a Ge dangling bond (backed by two Ge and one O) near the interface of GeO2 on Ge(001), 0.9 Å into the Ge from interface 1, total charge 0, reaction: Ge-H + NH3 → Ge-NH2 + H2 / HISS (remark: one path at one site in one model; the bonds that change differ from those named; an end point may not be fully relaxed; may include a change elsewhere in the stack; the path dips below its start; not checked against measurements) / reaction energy (final less initial state) -0.45 eV
an As dangling bond (backed by one As, one Ga and one In) near the interface of Al2O3 on As-terminated In0.5Ga0.5As(001), 1.3 Å into the In0.5Ga0.5As from interface 1, the upper As-terminated (001) face of In0.5Ga0.5As against Al2O3, total charge 0, reaction: among the atoms of As-H + HCl, a step that breaks As-H and As-H and forms H-H / r2SCAN (remark: one path at one site in one model; not checked against measurements) / reaction energy (final less initial state) 0.78 eV
Ge dangling bond with three Ge back-bonds in the near-interface region of Ge(001) covered by SiO2, 1.1 Å into the Ge from interface 2, total charge 0, reaction: Ge• + H2O → Ge-OH + H / r²SCAN+rVV10 (remark: one path at one site in one model; the released atom ends up bonded, not free; not checked against measurements) / reaction energy (final less initial state) 1.04 eV
a Si dangling bond (backed by two Si and one O) near the interface of HfSiO4 on Si(001), 0.7 Å into the Si from interface 1, the upper (001) face of Si against HfSiO4, total charge 0, reaction: among the atoms of Si• + HCl, a step that breaks O-Hf and O-H and forms Si-H and Si-Cl / r2SCAN (remark: one path at one site in one model; the start was held apart, and is no minimum; not checked against measurements) / reaction energy (final less initial state) -0.88 eV
host O atom near the interface of HfO2 on Si(001), 0.1 Å into the amorphous HfO2 from interface 2, the lower (001) face of Si against HfO2, total charge +1, reaction: H in a bond of the channel → H on the interface's O / HISS (remark: one path at one site in one model; an end point may not be fully relaxed; the path dips below its end; not checked against measurements) / reaction energy (final less initial state) 0.47 eV
an As dangling bond (backed by two Ga) near the interface of Al2O3 on As-terminated GaAs(001), 0.7 Å into the GaAs from interface 1, the upper As-terminated (001) face of GaAs against Al2O3, total charge 0, reaction: among the atoms of As-H + H2O, a step that breaks As-H and O-H and forms As-As, Al-O and H-H / HISS (remark: one path at one site in one model; not checked against measurements) / reaction energy (final less initial state) -0.59 eV
N dangling bond (backed by two Ga and one Al) near the interface of Si3N4 on the polar faces of Al0.25Ga0.75N, 0.8 Å into the Al0.25Ga0.75N from interface 2, the N face, (000-1), of Al0.25Ga0.75N against Si3N4, total charge 0, reaction: N-H + H′2 → N-H′ + HH′ / RPBE (remark: one path at one site in one model; not checked against measurements) / reaction energy (final less initial state) 0.00 eV
silicon dangling bond with two O back-bonds and one Si back-bond near the SiO2/Si(110) interface, 1.4 Å into the amorphous SiO2 from interface 1, total charge 0, reaction: Si-Cl + H2O → Si-OH + HCl / r²SCAN+rVV10 (remark: one path at one site in one model; not checked against measurements) / reaction energy (final less initial state) -0.03 eV
normal Ga–O bond near the Al2O3/GaN interface on the (0001) face, 0.1 Å into the amorphous Al2O3 from interface 1, the Ga face, (0001), of GaN against Al2O3, total charge 0, reaction: Ga-O + H2O → Ga-OH + H-O / HISS (remark: one path at one site in one model; an end point may not be fully relaxed; the path dips below its start; not checked against measurements) / reaction energy (final less initial state) -0.13 eV
Ga dangling bond back-bonded to three N atoms near the interface of SiO2 on the polar faces of Al0.25Ga0.75N, 0.6 Å into the Al0.25Ga0.75N from interface 1, the metal face, (0001), of Al0.25Ga0.75N against SiO2, total charge 0, reaction: among the atoms of Ga-H + H2O, a step that breaks Ga-H, Ga-O and O-H and forms Al-O, Ga-O and H-H / r2SCAN (remark: one path at one site in one model; may include a change elsewhere in the stack; not checked against measurements) / reaction energy (final less initial state) 0.94 eV
Sb_2O≡Ga• centre near the interface of Al2O3 on Ga-terminated GaSb(001), 0.2 Å into the GaSb from interface 1, the upper cation-terminated (001) face of GaSb against Al2O3, total charge 0, reaction: Ga• + H2O → Ga-OH + H / LC-ωPBE (remark: one path at one site in one model; the released atom ends up bonded, not free; the reactants have a lower arrangement; the products have a lower arrangement; not checked against measurements) / reaction energy (final less initial state) -0.63 eV